First-principles data

## subsurface interstitial H under the Ni/Si-terminated NiSi(010) surface, axes b < a < c, 1.7 H atoms/nm², most stable site 2.15 to 4.3 Å deep
rev-vdW-DF2 results
height of the hydrogen atom over the uppermost atoms of the pristine surface: -3.26 angstrom
nearest H–Ni separation: 1.65 angstrom
nearest H–Si separation: 1.94 angstrom
H Bader charge: -0.23 e

## the transition state for diffusion of H into the Si-terminated tetragonal WSi2(112) surface, 1.2 H atoms/nm², between its most stable site on the surface and that up to 2.15 Å deep
rev-vdW-DF2 results
height of the hydrogen atom over the uppermost atoms of the pristine surface: -1.81 angstrom
nearest H–Si separation: 1.63 angstrom
nearest H–W separation: 1.74 angstrom
H Bader charge: -0.66 e

## subsurface interstitial H under the Ru(10-10) surface, 1.4 H atoms/nm², most stable site up to 2.15 Å deep
rev-vdW-DF2 results
height of the hydrogen atom over the uppermost atoms of the pristine surface: -1.32 angstrom
nearest H–Ru separation: 1.81 angstrom
H Bader charge: -0.15 e

## TS for inward diffusion of H at Rh(111), 10.6 H/nm² (6/cell), weakest-bound adatom, surface ↔ subsurface (≤ 2.15 Å deep), most stable site of each, rest on the surface
rev-vdW-DF2 results
height of the hydrogen atom over the uppermost atoms of the pristine surface: -0.17 angstrom
nearest H–Rh separation: 1.68 angstrom
nearest-neighbor H–H distance between this atom and the rest of the layer: 2.95 angstrom
H Bader charge: -0.12 e

## substitutional H at the Co site 3.8 Å below the Si-terminated CoSi2(111) surface, H sits at the side of the vacancy, whose formation is included
rev-vdW-DF2 results
height of the hydrogen atom over the uppermost atoms of the pristine surface: -3.69 angstrom
distance of H from the ideal lattice position: 0.97 angstrom
nearest H–Si separation: 1.70 angstrom
H Bader charge: -0.68 e
largest atomic displacement in the host lattice: 0.16 angstrom

## interstitial H in the subsurface of Al-terminated Al3Ta(110), 7 H adatoms per cell (10.0 nm⁻²), the most weakly bound one moved to its preferred site between 2.15 and 5 Å deep while the rest remain adsorbed
rev-vdW-DF2 results
height of the hydrogen atom over the uppermost atoms of the pristine surface: -3.81 angstrom
nearest H–Ta separation: 1.83 angstrom
nearest H–Al separation: 1.97 angstrom
nearest-neighbor H–H distance between this atom and the rest of the layer: 4.67 angstrom
H Bader charge: -1.06 e

## transition state for diffusion of H into the stepped Mo(321) surface, H areal density 1.8 nm⁻², path endpoints: lowest-energy subsurface sites ≤ 2.15 Å and 2.15–4.3 Å deep
rev-vdW-DF2 results
height of the hydrogen atom over the uppermost atoms of the pristine surface: -3.29 angstrom
nearest H–Mo separation: 1.78 angstrom
H Bader charge: -0.46 e

## the transition state for diffusion of H into the Al/Rh-terminated RhAl(110) surface, 1.3 H atoms/nm², between its most stable site up to 2.15 Å deep and that 2.15 to 4.3 Å deep
rev-vdW-DF2 results
height of the hydrogen atom over the uppermost atoms of the pristine surface: -2.30 angstrom
nearest H–Rh separation: 1.66 angstrom
nearest H–Al separation: 1.79 angstrom
H Bader charge: -0.45 e